{"formula": "Nb2O5(100)–Ni(111) interface", "xc": "r²SCAN+rVV10", "spacing [Å]": 1.77}
{"formula": "NiAl(110) on Ca-ended CaTiO3(010) (orthorhombic perovskite structure)", "xc": "r²SCAN+rVV10", "spacing [Å]": 2.44}
{"formula": "Sr(111) on Al2O3(100) (β-gallia structure)", "xc": "r²SCAN+rVV10", "spacing [Å]": 2.89}
{"formula": "Au(001) on Sr-ended SrHfO3(010) (orthorhombic perovskite structure)", "xc": "r²SCAN+rVV10", "spacing [Å]": 2.61}
{"formula": "rock salt-type TaN(110)–Pt(111) interface", "xc": "r²SCAN+rVV10", "spacing [Å]": 1.97}
{"formula": "NaCl(001)–TiAl(101) interface", "xc": "r²SCAN+rVV10", "spacing [Å]": 2.87}
{"formula": "tetragonal zirconia-type HfO2(101)–Cu3Au(111) interface", "xc": "r²SCAN+rVV10", "spacing [Å]": 2.13}
{"formula": "Al(001) on TaN(110) (rock salt structure)", "xc": "r²SCAN+rVV10", "spacing [Å]": 2.09}
{"formula": "polar orthorhombic hafnia-type HfO2(110)–Tl(0001) interface", "xc": "r²SCAN+rVV10", "spacing [Å]": 2.51}
{"formula": "Cu(001) on TiO2(101) (rutile structure)", "xc": "r²SCAN+rVV10", "spacing [Å]": 1.73}
{"formula": "β-gallia-type Ga2O3(100)–Ir(111) interface", "xc": "r²SCAN+rVV10", "spacing [Å]": 2.33}
{"formula": "AlF3(10−10)–Ir(111) interface", "xc": "r²SCAN+rVV10", "spacing [Å]": 2.74}
{"formula": "Ta(110) on YF3(111) (β-YF3 structure)", "xc": "r²SCAN+rVV10", "spacing [Å]": 2.11}
{"formula": "MoSi2(001)–Ir(001) interface", "xc": "r²SCAN+rVV10", "spacing [Å]": 1.63}
{"formula": "Al(001) on CaF2(110) (fluorite structure)", "xc": "r²SCAN+rVV10", "spacing [Å]": 2.34}
{"formula": "Sc2O3(110)–Rh(111) interface", "xc": "r²SCAN+rVV10", "spacing [Å]": 1.85}
{"formula": "Li3PO4(110)–Fe(110) interface", "xc": "r²SCAN+rVV10", "spacing [Å]": 2.11}
{"formula": "Si-terminated RuSi(111)–Co(0001) interface", "xc": "r²SCAN+rVV10", "spacing [Å]": 1.74}
{"formula": "rutile-type TiO2(110)–La(111) interface", "xc": "r²SCAN+rVV10", "spacing [Å]": 1.25}
{"formula": "CuPd(110) on YVO4(110) (zircon structure)", "xc": "r²SCAN+rVV10", "spacing [Å]": 1.92}
{"formula": "CoO-terminated PtCoO2(01−11)–Na(110) interface", "xc": "r²SCAN+rVV10", "spacing [Å]": 0.98}
{"formula": "GaN(10−10)–Tl(0001) interface", "xc": "r²SCAN+rVV10", "spacing [Å]": 2.51}
{"formula": "CoSi2(111)–La(111) interface", "xc": "r²SCAN+rVV10", "spacing [Å]": 1.99}
{"formula": "PdCoO2(01−12)–Bi(0001) interface", "xc": "r²SCAN+rVV10", "spacing [Å]": 2.04}